Within r2SCAN meta-GGA, the La-Rh-Ga compound La$_{2}$RhGa$_{10}$ (I4/mmm, #139) is found to have an E$_{form}$ of -0.61 eV atom⁻¹.

Within r2SCAN+rVV10, Sn$_{4}$TeSe$_{2}$S (P2/m, #10) is found to have a mean atomic volume of 27.4 Å3/atom.

the Ti-W compound Ti$_{2}$W (P$\bar{3}$m1, #164) was studied in r2SCAN meta-GGA, where its product of resistivity and electron mean free path along the least favourable axis equals 10.8 ×10⁻¹⁶ Ω m².

Within HSE06 hybrid DFT, Cu$_{2}$GeTeS$_{2}$ (Imm2, #44) is found to have a calculated electronic band gap of 1.01 eV.

Within r2SCAN meta-GGA, the V-Mn-Fe compound V$_{6}$MnFe (I4/mmm, #139) is found to have a mean atomic volume of 12.8 Å3/atom.

Pd$_{2}$InSb (palladium indium antimonide) (P2$_{1}$/c, #14) was studied in r2SCAN meta-GGA, where its DOS at the Fermi level equals 0.25 per eV per atom.

AmOAt (P4/nmm, #129) was studied in r2SCAN+rVV10, where its m(Am) equals 5.44 Bohr magnetons, its m(O) equals -0.08 Bohr magnetons and its m(At) equals -0.03 Bohr magnetons.

Within r2SCAN meta-GGA, TiSb (titanium monoantimonide) (Cmcm, #63) is found to have an average net Bader charge per Ti atom of 1.13 e and an average net Bader charge per Sb atom of -1.13 e.

Within r2SCAN meta-GGA, Th$_{2}$PtP$_{2}$ (thorium platinum phosphide) (P6$_{3}$/mmc, #194) is found to have an unscreened Drude plasma energy of 2.22 eV, a lowest principal unscreened plasma frequency of 1.95 eV, a lowest plasmon energy of 16.25 eV, an absorptance averaged over the solar spectrum in the opaque limit of 52 %, a daylight transmission at 10 nm thickness of 41 % and a spectral extent of optical hyperbolicity of 0.00 eV.

C$_{2}$H$_{10}$N$_{12}$O (P$\bar{1}$, #2) was studied in r2SCAN+rVV10 shifted to the HSE06 gap, where its index of refraction at 28° to the a-axis for a wavelength of 589 nm equals 1.55, its index of refraction at 589 nm along a principal axis tilted 26° from b equals 1.88 and its 589 nm refractive index for polarization 12° off the c-axis equals 1.92.

the Mn-Au-Zn compound MnAu$_{2}$Zn$_{2}$ (C2/m, #12) was studied in r2SCAN meta-GGA, where its size of the Zn NMR quadrupolar coupling C$_{Q}$ equals 6.06 MHz and its highest nuclear quadrupole resonance frequency of zinc equals 1.82 MHz.

Within r2SCAN meta-GGA, RbCuMgF$_{6}$ (rubidium copper magnesium fluoride) (Imma, #74) is found to have an E$_{form}$ of -2.75 eV atom⁻¹.

Within r2SCAN meta-GGA, Rb$_{2}$ZnGe (rubidium zinc germanide) (Cmcm, #63) is found to have a nearest-neighbour Zn–Ge distance of 2.40 Å and a shortest Rb–Rb distance of 3.66 Å.

the Zr-Ir-Pd compound ZrIr$_{2}$Pd (P4/mmm, #123) was studied in r2SCAN meta-GGA, where its CIE L* equals 77, its CIELAB a* equals 1, its color parameter b* equals -7 and its chroma (C*$_{ab}$) equals 7.

Ti5WSn2 (I4/mmm) was studied in r2SCAN meta-GGA, where its unscreened Drude plasma energy equals 3.13 eV, its lowest plasmon energy equals 17.55 eV, its absorptance averaged over the solar spectrum in the opaque limit equals 46 %, its daylight transmission at 10 nm thickness equals 21 %, its spectral extent of optical hyperbolicity equals 0.00 eV and its mean imaginary part of the interband dielectric function from 800 to 2500 nm equals 33.

Within r2SCAN meta-GGA, TiNi$_{5}$Si (titanium nickel silicide) (P4/mmm, #123) is found to have a single-crystal elastic constant C11 of 290 GPa, a single-crystal elastic constant C12 of 157 GPa, a single-crystal elastic constant C13 of 157 GPa, a single-crystal elastic constant C33 of 287 GPa, a single-crystal elastic constant C44 of 108 GPa and a single-crystal elastic constant C66 of 104 GPa.

Within r2SCAN meta-GGA, the Zn-In compound Zn$_{3}$In (Cmcm, #63) is found to have an abs. cross section per particle volume (small sphere in water, 400–700 nm) of 4.0 μm²/μm³ and an abs. cross section per particle volume (small sphere in water, 700–1350 nm) of 1.9 μm²/μm³.

Within HSE06 hybrid DFT, LiCa2RuO6 (P21/c) is found to have a largest sphere-integrated Ru moment magnitude of 0.51 Bohr magnetons and a largest sphere-integrated O moment magnitude of 0.12 Bohr magnetons.

Within r2SCAN meta-GGA, BiScNbO6 (P42nm) is found to have a size of the Sc NMR quadrupolar coupling C$_{Q}$ of 13.5 MHz, a highest nuclear quadrupole resonance frequency of scandium of 2.86 MHz, a main component V$_{zz}$ of the EFG tensor at Nb of -6.00 ×10²¹ V/m², a Nb-site field-gradient asymmetry parameter of 0.85, a size of the Nb NMR quadrupolar coupling C$_{Q}$ of 46.4 MHz and a highest nuclear quadrupole resonance frequency of niobium of 7.26 MHz.

Within r2SCAN meta-GGA, Sr3ZnIrO6 (C2/c) is found to have a single-crystal elastic constant C11 of 189 GPa, a single-crystal elastic constant C12 of 65.3 GPa, a single-crystal elastic constant C13 of 95.8 GPa, a single-crystal elastic constant C22 of 198 GPa, a single-crystal elastic constant C23 of 76.4 GPa and a single-crystal elastic constant C33 of 200 GPa.

Cs$_{2}$GeO$_{3}$ (cesium metagermanate) (P2$_{1}$/c, #14) was studied in HSE06 hybrid DFT, where its calculated E$_{g}$^dir equals 4.78 eV and its calculated SOC-corrected band gap equals 4.78 eV.

Sr2CaAmO6 (P21/c) was studied in r2SCAN meta-GGA, where its Am 6d orbital occupancy per atom equals 1.6, its americium 6d band centre (filled states only, valence band top at zero) equals -3.36 eV, its Am 5f orbital occupancy per atom equals 5.7, its americium 5f band centre (filled states only, valence band top at zero) equals -1.80 eV, its O 2p orbital occupancy per atom equals 4.9 and its oxygen 2p band centre (filled states only, valence band top at zero) equals -2.27 eV.

Within r2SCAN meta-GGA, the Ta-Nb-Mo compound Ta$_{6}$Nb$_{3}$Mo (P2$_{1}$/m, #11) (remark: metallic, and in good metals electrons carry most of the heat) is found to have a Pugh ratio (K/G) of 3.46, a compressional wave velocity of 4.49 km/s, a shear wave velocity of 2.05 km/s, an average speed of sound of 2.31 km/s, a θ$_{Debye}$ of 263 K and a minimum lattice thermal conductivity of 0.70 W m-1 K-1.

Sr$_{2}$SeF$_{2}$ (I4/mmm, #139) was studied in HSE06 hybrid DFT, where its calculated electronic band gap equals 4.08 eV.